YNi2Zn (Pmma)
functional: BEEF-vdW
remark: doubtful: it includes the strain energy of another functional's geometry
formation energy: -0.42 eV/atom

Cs2SnCl2I2 (I4/mmm)
functional: DFT-PBEsol
formation energy: -1.51 eV/atom

CaPdF5 (C2/c)
functional: DFT-PBEsol
formation energy: -2.40 eV/atom

Ta4Pt4Al3In (P-43m)
functional: PET-OMat-S (machine-learned potential)
formation energy: -0.60 eV/atom

TaPdNiTe3 (P21/m), sheet, layer count 1
functional: r²SCAN+D3(BJ)
formation energy: -0.32 eV/atom

Ti6Si2CF6 (P-31m)
functional: rev-vdW-DF2
formation energy: -1.91 eV/atom

Y4LuP5 (I4/m)
functional: MACE-MPA-0 (machine-learned potential)
formation energy: -1.63 eV/atom

NbVAs2Te2 (C2/c)
functional: MS-PBEl
remark: doubtful: it includes the strain energy of another functional's geometry
formation energy: -0.43 eV/atom

TaSn2S3Te3 (Cm)
functional: r²SCAN+D3(BJ)
formation energy: -0.45 eV/atom

SrMnIrP2 (I-4m2)
functional: vdW-DF-C09
remark: doubtful: it includes the strain energy of another functional's geometry
formation energy: -0.86 eV/atom

ZrCr6P4 (P-6m2)
functional: AM05
remark: doubtful: it includes the strain energy of another functional's geometry
formation energy: -0.65 eV/atom

SrMgCu2Zn2 (P-3m1)
functional: SevenNet-0 (machine-learned potential)
formation energy: -0.16 eV/atom